1. Ti3WCo2 (P4/mmm): HSE06 density of states within about 0.2 eV of the Fermi level 0.589 states/eV per atom
2. Y5PdIn4 (P4/mmm), (101) surface, 13.8 Å film: HSE06 density of states within about 0.2 eV of the Fermi level 0.581 states/eV per atom
3. WSnS₄ (Cm): r²SCAN density of states within about 0.2 eV of the Fermi level 0.254 states/eV per atom
4. Rh2CuAl3 (P4/mmm), (101) surface, 11.2 Å film: HISS density of states within about 0.2 eV of the Fermi level 0.257 states/eV per atom
5. Sc₅SbTe₄(100) slab (I4/m), 9.2 Å thick film: PBEsol density of states within about 0.2 eV of the Fermi level 0.680 states/eV per atom
6. Au4Ag5In (C2/m), (100) surface, 7.2 Å film: SG4 (remark: doubtful) density of states within about 0.2 eV of the Fermi level 0.245 states/eV per atom
7. Fe₆Co₅Ni(101̄0) slab (P3̄m1), 6.9 Å thick film: HSE06 density of states within about 0.2 eV of the Fermi level 0.171 states/eV per atom, spin polarisation near the Fermi level 39.71 %
8. Mg3In2Ga, (010) film, about 14 Å thick ({110} on the underlying tetragonal axes): PBEsol (remark: doubtful) density of states within about 0.2 eV of the Fermi level 0.420 states/eV per atom
9. Sc₂ZnN(001) slab (Cmcm), 6.6 Å thick film: optB88-vdW density of states within about 0.2 eV of the Fermi level 0.888 states/eV per atom
10. Cr2Al3 (P4132), (110) surface, 9.1 Å film: r2SCAN+rVV10 density of states within about 0.2 eV of the Fermi level 0.770 states/eV per atom
11. Ag₃Cu(100) slab (P4/nmm), 8.5 Å thick film: mBEEF (remark: doubtful) density of states within about 0.2 eV of the Fermi level 0.349 states/eV per atom
12. Sc₃AsTe (P2₁/m): r2SCAN+SOC density of states within about 0.2 eV of the Fermi level 0.751 states/eV per atom
13. Ru5Ir4 (I4/mmm), (100) surface, 16.1 Å film: r²SCAN density of states within about 0.2 eV of the Fermi level 1.077 states/eV per atom
14. Ca₆AgGa₅(100) slab (Cmmm), 7.7 Å thick film: r²SCAN (remark: doubtful: the cells may differ in a second way, such as a distortion that only some of them made, so their differences needn't come from the stated change) density of states within about 0.2 eV of the Fermi level 0.607 states/eV per atom
15. TiTaMo4 (Cmmm), (100) surface, 4.4 Å film: PBEsol density of states within about 0.2 eV of the Fermi level 1.474 states/eV per atom
16. Fe4B3 (C2/c), (001) surface, 11.1 Å film: PBEsol density of states within about 0.2 eV of the Fermi level 0.676 states/eV per atom, spin polarisation near the Fermi level -41.06 %, largest spin moment on one atom 2.186 μB
17. V-phase Sc₂AlSi₂(100) slab, 16.4 Å thick film: BLYP density of states within about 0.2 eV of the Fermi level 0.475 states/eV per atom
18. Nb2VMo (F-43m), (110) surface, 6.7 Å film: r²SCAN density of states within about 0.2 eV of the Fermi level 1.183 states/eV per atom
19. MoRu₃Si₂, slab model of the (110) surface, thickness ≈ 8 Å, indices referred to the ordered cell, Pt substituted for the outermost Ru: HSE06 density of states within about 0.2 eV of the Fermi level 0.321 states/eV per atom
20. tin arsenide, slab model of the (100) surface, ≈8-Å-thick layer: PBEsol density of states within about 0.2 eV of the Fermi level 0.588 states/eV per atom
21. ThRh₂B₂C(100) slab (I4/mmm), 3.8 Å thick film: PBEsol (remark: doubtful) density of states within about 0.2 eV of the Fermi level 0.414 states/eV per atom
22. BaGa₃Al(100) slab (I4mm), 11.4 Å thick film: rev-vdW-DF2 (remark: doubtful) density of states within about 0.2 eV of the Fermi level 0.494 states/eV per atom
23. InAl2PSb2 (P3m1): PBEsol density of states within about 0.2 eV of the Fermi level 0.047 states/eV per atom, shear modulus (Hill average) 27.20 GPa, Young's modulus (Hill average) 70.17 GPa, elastic constant C11 93.56 GPa, elastic constant C12 36.98 GPa, elastic constant C13 32.33 GPa
24. MnAl₆Si₂(101̄0) slab (P6̄2m), 11.8 Å thick film: HSE12s (remark: doubtful) density of states within about 0.2 eV of the Fermi level 0.254 states/eV per atom
25. Y₄RuIr₂(0001) slab (R3̄m), 15.5 Å thick film: HSEsol density of states within about 0.2 eV of the Fermi level 0.459 states/eV per atom
26. YZrZn₂(110) slab (P4/mmm), 9.6 Å thick film: PBEsol density of states within about 0.2 eV of the Fermi level 0.951 states/eV per atom
27. MgLaPd₂(101̄0) slab (R3̄m), 7.8 Å thick film: HISS density of states within about 0.2 eV of the Fermi level 0.365 states/eV per atom
28. V2ZnN (R-3m), (11-20) surface, 4.3 Å film: SG4 density of states within about 0.2 eV of the Fermi level 0.712 states/eV per atom
29. YRhGa(010) slab (Pnma), 8.5 Å thick film: r²SCAN density of states within about 0.2 eV of the Fermi level 0.672 states/eV per atom
30. VRh (Cmmm): HISS density of states within about 0.2 eV of the Fermi level 0.218 states/eV per atom, mean Fermi velocity 4.446 10⁵ m/s
31. MgTaGe(001) slab (P4/nmm), 14.0 Å thick film: LDA density of states within about 0.2 eV of the Fermi level 0.597 states/eV per atom
32. Ti₂RuNiGe₂(100) slab (Pmn2₁), 5.7 Å thick film: PBEsol (remark: doubtful: the cells may differ in a second way, such as a distortion that only some of them made, so their differences needn't come from the stated change) density of states within about 0.2 eV of the Fermi level 0.644 states/eV per atom